DFT results

crystal, system, method, remark, Ga 1s BE shift (initial state only) vs. mean Ga BE of the defect-free film [eV], initial-state gallium 1s core-electron binding energy minus that of the same atom without the defect [eV]
a-InGaZnO4 obtained at a quenching rate of 3 K ps⁻¹, "Ga atom (bonded to 5 O; 3.08 Å from the defect) at an O vacancy (charge 0; the missing O was bonded to 3 In and 1 Zn; nearest metals In at 1.4 Å, In at 2.0 Å, In at 2.7 Å, Zn at 2.7 Å and Ga at 3.1 Å)", DFT-r2SCAN, not checked against measurements; a learned potential made the glass; it may ionize in a larger cell; with the core hole its sign may differ, -0.09, -0.10